First-principles data

Compound  Space group  Method  Result
H$_{8}$N$_{4}$TeZn  P2$_{1}$  r2SCAN+rVV10 shifted to the HSE06 gap  RI (long-wavelength limit) 1.97; ε$_{∞}$ 3.88; refractive index at 589 nm 2.04; zero-frequency electronic birefringence Δn(0) 0.116; birefringence at 589 nm 0.137; V$_{d}$ 19
Ca2Ag2Si  Immm  r2SCAN  real part of the relative permittivity at 633 nm -7.2; optical dielectric constant (imaginary part, 633 nm) 25
AsS$_{2}$Sc$_{6}$Se$_{3}$  C2/m  r2SCAN  lightness in the CIE L*a*b* color space 58; a* coordinate in CIELAB color space 23; b* 15; chroma C* 28
RbSbSiS4  P21/m  r2SCAN+rVV10  conduction-band effective mass 0.61 m₀
IrP$_{2}$Si$_{3}$  P1  r2SCAN shifted to the HSE06 gap  RI (long-wavelength limit) 3.66; ε$_{∞}$ 13.4; refractive index at 589 nm 4.50; zero-frequency electronic birefringence Δn(0) 0.193; birefringence at 589 nm 0.746; lowest photon energy with direct absorption coefficient α$_{dir}$ ≥ 1 μm⁻¹ 1.86 eV
AgCaCl$_{4}$Na  Imma  r2SCAN+rVV10  energy above the ground-state hull 32 meV/atom; cohesive energy 3.66 eV atom⁻¹; calculated density 2.90 g cm⁻³
BaCaTi2O6  Amm2  r2SCAN  energy separation between the two highest valence bands 0.61 eV
In$_{2}$Te$_{6}$Zr$_{3}$  C2/m  r2SCAN+rVV10  Im ε$_{inter}$ at ħω = 3 eV 10; Im ε$_{inter}$ at ħω = 5 eV 11
Sr2CoPoO6  P21/c  r2SCAN+U  average Sr Bader charge 1.63 e; average Co Bader charge 1.48 e; average Po Bader charge 2.90 e; average O Bader charge -1.27 e
LaAu  Pnma  r2SCAN  ħω_p 2.71 eV; v$_{F}$,rms 3.35 ×10⁵ m/s; interconnect figure of merit ρλ 25.2 ×10⁻¹⁶ Ω m²; minimum plasma energy ħω_p 2.46 eV; maximum plasma frequency 2.88 eV; resistivity–mean free path product along the best axis 21.8 ×10⁻¹⁶ Ω m²
AsLaTi  P4/nmm  r2SCAN  average La Bader charge 1.07 e; average Ti Bader charge 0.84 e; average As Bader charge -1.88 e
CoRuAs4  P2/m  r2SCAN  K/μ 1.35; longitudinal sound velocity 6.13 km/s; transverse elastic wave velocity v$_{t}$ 3.75 km/s; Debye sound velocity v$_{D}$ 4.14 km/s; Debye temperature (Θ$_{D}$) 488 K; theoretical minimum κ$_{L}$ 1.2 W/m·K
α-cesium fluorosulfite  Pnma  r2SCAN  number of electrons in occupied 2p states per F atom 5.5; occupied F 2p band centre relative to the VBM -3.84 eV
Al$_{2}$CaMg$_{3}$  C2/m  r2SCAN  volume-normalized absorption cross section of a small nanosphere in water (400–700 nm) 11 μm²/μm³; volume-normalized absorption cross section of a small nanosphere in water (700–1350 nm) 3.1 μm²/μm³
Al$_{6}$AuRu$_{5}$  Immm  r2SCAN  mean ε2 over 800–2500 nm (interband only, no Drude term) 25
Cl$_{6}$PoRb$_{2}$  Fm$\bar{3}$m  r2SCAN shifted to the HSE06 gap+SOC  RI (long-wavelength limit) 1.97; ε$_{∞}$ 3.89; refractive index at 589 nm 2.09; V$_{d}$ 8.7; lowest photon energy with direct absorption coefficient α$_{dir}$ ≥ 1 μm⁻¹ 3.32 eV; calculated blueshift of the absorption onset from the bandgap 0.40 eV